{"compound": "Nb replacing Al in amorphous Al2O3 between molybdenum (110) electrodes", "system": "at interface 1, 2.4 Å from the electrode's outer plane, bonded to 4 O, 8.9×10¹³ per cm²", "method": "HSE06", "remark": "one site in one model; includes another atom's leaving its site; includes a wider rearrangement of the stack; only its sign was checked against measurements", "ΔΦB,n (> 0 when the effective work function increases) [eV]": -0.08}
{"compound": "vacancy on an O site in a stack of m-HfO2(001) with TiN(111) electrodes on both sides", "system": "in monoclinic HfO2, 4.5 Å from the outermost electrode layer at interface 1, site with 3 Hf nearest neighbours, areal density 6.3×10¹³ cm⁻²", "method": "LAK", "remark": "one site in one model; only its sign was checked against measurements", "ΔΦB,n (> 0 when the effective work function increases) [eV]": -0.03}
{"compound": "magnesium substituted for hafnium in a stack of orthorhombic Hf0.5Zr0.5O2 sandwiched between TiN(111) electrodes with 5.6 extra oxygen atoms per square nanometer", "system": "at interface 1, 3.0 Å from the electrode's outer plane, bonded to 7 O, 6.3×10¹³ per cm²", "method": "r²SCAN", "remark": "one site in one model; the oxide holds a little charge at the Fermi level; only its sign was checked against measurements", "ΔΦB,n (> 0 when the effective work function increases) [eV]": 0.25}
{"compound": "O on N's site in a stack of monoclinic ZrO2(010) between TiN(001) electrodes with 5.5 more O per nm²", "system": "at interface 1 in the electrode's terminating plane, bound to 5 Ti, defect density 9.2×10¹³ per cm²", "method": "LAK", "remark": "one site in one model; only its sign was checked against measurements", "ΔΦB,n (> 0 when the effective work function increases) [eV]": -0.01}
{"compound": "interstitial H in a stack of monoclinic HfO2(010) between Pt(111) electrodes", "system": "3.8 Å inside the electrode from interface 1, 9.4×10¹³ per cm²", "method": "HSE06", "remark": "one site in one model; only metastable here; run without spin; only its sign was checked against measurements", "ΔΦB,n (> 0 when the effective work function increases) [eV]": 0.02}
{"compound": "oxygen vacancy in a stack of (001)-oriented monoclinic HfO2 between two TaN(001) electrodes", "system": "1.9 Å from the outermost electrode layer at interface 2, site with 2 Hf + 1 Ta nearest neighbours, areal density 7.5×10¹³ cm⁻²", "method": "PBEsol", "remark": "one site in one model; includes another atom's leaving its site; only its sign was checked against measurements", "ΔΦB,n (> 0 when the effective work function increases) [eV]": -0.05}
{"compound": "N_i in an Ru(0001)/a-Al2O3/Ru(0001) stack", "system": "1.1 angstrom from the electrode's outer atomic plane at interface no. 1, 10.5×10¹³ per square centimetre", "method": "PBEsol", "remark": "one site in one model; only its sign was checked against measurements", "ΔΦB,n (> 0 when the effective work function increases) [eV]": -0.03}
{"compound": "La on Hf's site in a stack of monoclinic HfO2(001) between Ti3AlC(001) electrodes", "system": "2.8 Å from the electrode's outer plane at interface 1, at a site bonded to 6 O, 7.5×10¹³ per cm²", "method": "PBEsol", "remark": "one site in one model; the oxide holds a little charge at the Fermi level; only its sign was checked against measurements", "ΔΦB,n (> 0 when the effective work function increases) [eV]": 0.12}
{"compound": "interstitial N in a stack of monoclinic HfO2(010) sandwiched between W(110) electrodes", "system": "1.3 angstrom from the electrode's outer atomic plane at interface no. 1, 9.4×10¹³ per square centimetre", "method": "HSE06", "remark": "one site in one model; only its sign was checked against measurements", "ΔΦB,n (> 0 when the effective work function increases) [eV]": 0.11}
{"compound": "substitutional N on the O site in the W(001)/orthorhombic Hf0.5Zr0.5O2/W(001) stack", "system": "1.9 Å from the outermost electrode layer at interface 1, site with 2 Hf + 1 W nearest neighbours, areal density 7.5×10¹³ cm⁻²", "method": "LAK", "remark": "one site in one model; only its sign was checked against measurements", "ΔΦB,n (> 0 when the effective work function increases) [eV]": 0.07}
{"compound": "interstitial H in a TiN(001)/a-Ta2O5/TiN(001) stack", "system": "1.1 angstrom from the electrode's outer atomic plane at interface no. 1, 8.6×10¹³ per square centimetre", "method": "r²SCAN", "remark": "one site in one model; the oxide holds a little charge at the Fermi level; only its sign was checked against measurements", "ΔΦB,n (> 0 when the effective work function increases) [eV]": -0.03}
{"compound": "N-substituted O site in an a-Al2O3 stack with W(110) electrodes on both sides and 6.2 more O per square nanometre", "system": "1.2 Å from the outermost electrode layer at interface 1, site with 1 Al + 3 W nearest neighbours, areal density 8.8×10¹³ cm⁻²", "method": "LAK", "remark": "one site in one model; only its sign was checked against measurements", "ΔΦB,n (> 0 when the effective work function increases) [eV]": 0.10}
{"compound": "Cl_O in the TaN(001)/a-Al2O3/TaN(001) stack with 4.8 excess O per nm²", "system": "2.0 Å from the outermost electrode layer at interface 1, site with 2 Al + 1 Ta nearest neighbours, areal density 8.0×10¹³ cm⁻²", "method": "LAK", "remark": "one site in one model; only its sign was checked against measurements", "ΔΦB,n (> 0 when the effective work function increases) [eV]": -0.16}
{"compound": "interstitial O in a stack of amorphous HfO2 between Ru(0001) electrodes", "system": "1.5 Å from the electrode's outer plane at interface 2, 10.5×10¹³ per cm²", "method": "LAK", "remark": "one site in one model; only its sign was checked against measurements", "ΔΦB,n (> 0 when the effective work function increases) [eV]": 0.04}
{"compound": "Si site occupied by Al in a stack of amorphous SiO2 between two TiN(001) contacts with an extra 1.7 O per nm²", "system": "2.1 Å from the outermost electrode layer at interface 1, site with 1 N + 3 O nearest neighbours, areal density 8.6×10¹³ cm⁻²", "method": "HSE06", "remark": "one site in one model; only its sign was checked against measurements", "ΔΦB,n (> 0 when the effective work function increases) [eV]": 0.31}
{"compound": "O_i in an Pt(111)/a-SiO2/Pt(111) stack", "system": "1.0 angstrom from the electrode's outer atomic plane at interface no. 2, 9.9×10¹³ per square centimetre", "method": "PBEsol", "remark": "one site in one model; only its sign was checked against measurements", "ΔΦB,n (> 0 when the effective work function increases) [eV]": 0.08}
{"compound": "N vacancy in a TiN(001)/amorphous Al2O3/TiN(001) stack", "system": "electrode termination layer at interface 1, bonded to 1 Al and 5 Ti atoms, sheet density 8.6×10¹³/cm²", "method": "HSE06", "remark": "one site in one model; only its sign was checked against measurements", "ΔΦB,n (> 0 when the effective work function increases) [eV]": -0.03}
{"compound": "interstitial F in a stack of amorphous SiO2 between Mo(110) electrodes with 1.8 more O per nm²", "system": "2.8 Å inside the electrode from interface 1, 8.9×10¹³ per cm²", "method": "r²SCAN", "remark": "one site in one model; includes a wider rearrangement of the stack; only its sign was checked against measurements", "ΔΦB,n (> 0 when the effective work function increases) [eV]": -0.07}
{"compound": "interstitial C in an Ru(0001)-electroded amorphous SiO2 stack with an areal O excess of 1.1 nm⁻²", "system": "1.0 angstrom from the electrode's outer atomic plane at interface no. 1, 10.5×10¹³ per square centimetre", "method": "r²SCAN", "remark": "one site in one model; only its sign was checked against measurements", "ΔΦB,n (> 0 when the effective work function increases) [eV]": 0.09}
{"compound": "Mo on Hf's site in a stack of monoclinic HfO2(010) between Mo(110) electrodes with 5.6 more O per nm²", "system": "in monoclinic HfO2, 3.2 Å from the outermost electrode layer at interface 1, site with 7 O nearest neighbours, areal density 9.4×10¹³ cm⁻²", "method": "HSE06", "remark": "one site in one model; only its sign was checked against measurements", "ΔΦB,n (> 0 when the effective work function increases) [eV]": 0.04}
{"compound": "H on O's site in a stack of monoclinic HfO2(001) between TaC(001) electrodes", "system": "1.9 Å from the electrode's outer plane at interface 1, at a site bonded to 2 Hf + 1 Ta, 7.5×10¹³ per cm²", "method": "LAK", "remark": "one site in one model; includes another atom's leaving its site; includes a wider rearrangement of the stack; only its sign was checked against measurements", "ΔΦB,n (> 0 when the effective work function increases) [eV]": -0.01}
{"compound": "O_i in an Pt(111)/a-Al2O3/Pt(111) stack", "system": "1.2 angstrom from the electrode's outer atomic plane at interface no. 1, 9.9×10¹³ per square centimetre", "method": "r²SCAN", "remark": "one site in one model; only its sign was checked against measurements", "ΔΦB,n (> 0 when the effective work function increases) [eV]": 0.08}
{"compound": "vacancy on an O site in an W(110)/a-SiO2/W(110) stack enriched by 1.8 O atoms per square nanometre", "system": "1.7 Å from the outermost electrode layer at interface 2, site with 1 Si + 2 W nearest neighbours, areal density 8.8×10¹³ cm⁻²", "method": "HSE06", "remark": "one site in one model; includes a wider rearrangement of the stack; only its sign was checked against measurements", "ΔΦB,n (> 0 when the effective work function increases) [eV]": 0.08}
{"compound": "oxygen vacancy in a metal-insulator-metal structure with amorphous ZrO2 and Pt(111) electrodes", "system": "2.1 Å from the outermost electrode layer at interface 2, site with 1 Pt + 3 Zr nearest neighbours, areal density 9.9×10¹³ cm⁻²", "method": "PBEsol", "remark": "one site in one model; includes a wider rearrangement of the stack; only its sign was checked against measurements", "ΔΦB,n (> 0 when the effective work function increases) [eV]": -0.14}